Calculated properties

crystal, system, method, remark, change in adsorption energy from the clean surface (positive if weaker) [eV]
TaI5 adsorbed on Al-terminated Al3Ta(110) precovered with 17.2 H per nm², 1.4 nm² cell, r2SCAN+rVV10//rev-vdW-DF2, the same calculation in rev-vdW-DF2 missed its lab check on clean surfaces; the surface itself rearranges; it may split as it lands; an adsorbed state may be short-lived; the search may have missed a lower arrangement of the layer; may include a further rebuilding of the surface; it binds differently on the clean surface, 0.70